Computed values

crystal, space group, theory, remark, formation enthalpy [eV atom⁻¹]
BeCu2SnS4, I-4, PBEsol, -, -0.56
MgAlInSe4, Imma, r2SCAN+D3(BJ), doubtful: it includes the strain energy of another functional's geometry, -1.01
CoNi2, I4/mmm, SevenNet-0 (machine-learned potential), -, 0.05
NiZn2, #164, RPA@PBEsol, doubtful: it includes the strain energy of another functional's geometry, -0.08
In3Ga3As4Bi2, #156, PBEsol, -, -0.08
In4BP2As3, #160, PBEsol, -, 0.03
AuNi2Sn, #123, LDA, -, -0.14
VWSe3Te, #156, r2SCAN+D3(BJ), -, -0.60
Y6Zn4InGa, #12, vdW-DF-cx, doubtful: it includes the strain energy of another functional's geometry, -0.48
CaS3, #41, PBEsol+D3, -, -1.22
Na2GeTeO6, #148, TPSS, doubtful: it includes the strain energy of another functional's geometry, -1.44
InAl2BAs4, #38, r²SCAN, -, -0.22
Ba2Pt3Ga, #25, optB88-vdW, doubtful: it includes the strain energy of another functional's geometry, -0.84
GaAl4P2As3, I-4m2, r²SCAN, -, -0.63
RbPbSbCl6, P312, BLYP, doubtful: it includes the strain energy of another functional's geometry, -1.30
Mg6In2N, #225, r2SCAN+SOC, -, -0.31